First-principles data

With LDA, we obtain for Ti2MoSi6 in C222 a density of states within about 0.2 eV of the Fermi level of 0.289 states/eV per atom.
Calculations on Pt2ScTi in #51 with PBEsol+SOC yield a density of states within about 0.2 eV of the Fermi level of 0.799 states/eV per atom.
Calculations on BaLa3Pd in #221 (in the BaSr3Pd lattice) with GGA-PBEsol yield a density of states within about 0.2 eV of the Fermi level of 2.425 states/eV per atom.
Calculations on Ge2Nb2TaZr in #99 with r2SCAN-L yield a density of states within about 0.2 eV of the Fermi level of 0.413 states/eV per atom.
With LDA (VWN), we obtain for Al3PtTi2 in #65 a density of states within about 0.2 eV of the Fermi level of 0.687 states/eV per atom.
With GGA-PBEsol, we obtain for CuPbSr in #109 a density of states within about 0.2 eV of the Fermi level of 0.509 states/eV per atom.
With HSE, we obtain for Mg2Pd3Sb in #164 (+2.4% (0001) biaxial strain, out-of-plane dimension fixed) a density of states within about 0.2 eV of the Fermi level of 0.309 states/eV per atom and a mean in-plane stress, positive in tension of 5.186 GPa.
With MGGAC, we obtain for Sc2IrCu in Fm-3m a density of states within about 0.2 eV of the Fermi level of 0.528 states/eV per atom and a mean Fermi velocity of 5.064 10⁵ m/s.
Calculations on LaMgSn in #194 with r2SCAN+SOC yield a density of states within about 0.2 eV of the Fermi level of 0.592 states/eV per atom.
Calculations on Ti2Zn3Ga in Pmm2 with HSE yield a density of states within about 0.2 eV of the Fermi level of 0.358 states/eV per atom.
Calculations on Cu2Hf3 in #139 (at p = 4 GPa) with r2SCAN+rVV10 yield a density of states within about 0.2 eV of the Fermi level of 0.676 states/eV per atom.
Calculations on AlRu3Ti4 in #47 with GGA-PBEsol yield a density of states within about 0.2 eV of the Fermi level of 0.469 states/eV per atom, a shear modulus (Hill average) of 87.75 GPa, a Young's modulus (Hill average) of 229.7 GPa, a Poisson's ratio (Hill average) of 0.308, a longitudinal speed of sound in a polycrystal of 6.503 km/s and a transverse speed of sound in a polycrystal of 3.422 km/s.